Computed values

We ran GGA-PBEsol on IrPtCu2Al4 [Cmm2] and found that its average volume per atom is 13.5 A^3/atom.
When V3Pd2 [I4/mmm] is calculated with r2SCAN+SOC, the average volume per atom is 13.9 A^3/atom.
When Ti3O [R-3c] (keeping the Zr3O lattice) is calculated with HISS, the lowest zone-center optical phonon frequency (negative if imaginary) is -125.8 cm^-1.
We ran r²SCAN on V4CN3 [Pmm2] (keeping the Ta4CN3 lattice) and found that its density of states within about 0.2 eV of the Fermi energy is 0.769 states/eV per atom.
When CoSi [R-3m] is calculated with vdW-DF-cx, the average volume per atom is 12.1 A^3/atom.
We ran HSE on CdIn2O4 [P-42m] and found that its calculated minimum vertical band gap is 2.169 eV.
When ZrNbSn [I4/mmm] is calculated with GGA-PBEsol, the bulk elastic modulus is 136 GPa.
We ran vdW-DF-cx on Al4GaN4As [Imm2] (remark: doubtful: it includes the strain energy of another functional's geometry) and found that its E_f is -1.03 eV atom⁻¹.